Simulation summary

Y in the Σ5 (001) twist grain boundary of FCC Cu, solute concentration at the boundary of 1 atom/0.64 nm² by GGA-PBEsol (remark: the same calculation in r2SCAN missed its lab check) => minimum segregation energy over all sites, relative to a substitutional site in bulk Cu (negative if bound) -1.30 eV